First-principles data

HSE predicts that Rb2Sn2O3 [R-3m] has a calculated band gap of 1.66 eV.
r²SCAN predicts that a neutral Cr-site vacancy in CrMg2S8Y3 [R-3m] has a change of the net moment by a vacancy of 2 μB.
r²SCAN+rVV10 gives Cd7Hg24MnSe32 [Cm] (remark: the magnetic order is undecided) a net magnetic moment of 0.08 μB per atom.
r²SCAN predicts that Ni3Zn [P6_3/mmc] has a largest atomic moment of 0.56 μB, a magnetisation of 0.40 T, a size of the spin polarisation at Fermi level of 61 % and a lead of parallel spins over the best other order of 24 meV per magnetic atom.
r²SCAN predicts that Co7Mn [Fm-3m] has a shear modulus of 68 GPa and a Young's modulus of 183 GPa.
r²SCAN gives C16Nb8Ta7Tl(301) surface [P-1] a surface energy of 1.51 J/m².
r²SCAN gives Y2Pd4P3 [I-4m2] a volume of 17.6 Å³ per atom.
r²SCAN+U predicts that Ni5O18Te3Zn4 [P3] has a formation energy of -1.39 eV per atom.
HSE predicts that Cr3O8Zn3 [R-3m] has a calculated band gap of 0.00 eV.
band alignment (HSE06, as a correction to r²SCAN+rVV10) predicts that the (100) surface of tetragonal NaTaO3 [P4/mbm] (remark: about 0.3 eV less on a face of like energy; a learned potential puts a cut that couldn't be used 0.14 J/m² lower) has a barrier for holes from silicon by HSE06 at the most stable face of 2.24 eV.
r²SCAN gives the (001) surface of LaBiTe [P4/nmm] a work function of 5.16 eV.
r²SCAN gives AlFeMn [Pnma] a bulk modulus of 122 GPa.